{"compound": "Ti11B24As", "space_group": "#166", "system": "compare: mixture", "method": "LDA against the same mixture relaxed again", "energy in LDA above the mixture of its competing phases [meV per atom]": 127}
{"compound": "SrTiO3", "space_group": "R3c", "method": "DFT-HSE06", "calculated band gap [eV]": 3.66, "experiment": "SrTiO3 (cubic perovskite): band gap = 3.25 eV (indirect)"}